First-principles data

At the rev-vdW-DF2 level, adsorbed MoO₂I₂ on Si-terminated Mo₅Si₃(110) shows a nearest-neighbour Mo_ads–Si_surf distance of 2.45 Å, a shortest Mo(adsorbate)–Mo(surface) bond length of 2.94 Å, a nearest-neighbour I_ads–Mo_surf distance of 2.84 Å, a nearest-neighbour O_ads–Si_surf distance of 1.65 Å, a nearest-neighbour O_ads–Mo_surf distance of 2.00 Å and a maximum Mo-I bond length within the adsorbate of 3.04 Å.

According to rev-vdW-DF2, MoO₂Cl on Si-terminated hexagonal MoSi₂(101̄1) has a nearest-neighbour Mo_ads–Si_surf distance of 2.46 Å, a shortest Mo(adsorbate)–Mo(surface) bond length of 2.79 Å, a nearest-neighbour O_ads–Si_surf distance of 1.68 Å, a nearest-neighbour O_ads–Mo_surf distance of 2.18 Å, a Mo-Cl bond length of the adsorbed species of 2.28 Å and a maximum Mo-O bond length within the adsorbate of 1.98 Å.

At the rev-vdW-DF2 level, Mo(cyclo[CCHCHCHCHCH]) adsorbed on Si-terminated Mo3Si(110) shows a nearest-neighbour Mo_ads–Si_surf distance of 2.50 Å, a shortest Mo(adsorbate)–Mo(surface) bond length of 2.72 Å, a nearest-neighbour C_ads–Si_surf distance of 1.93 Å, a maximum Mo-C bond length within the adsorbate of 2.36 Å and a longest C-C bond length in the adsorbate of 1.44 Å.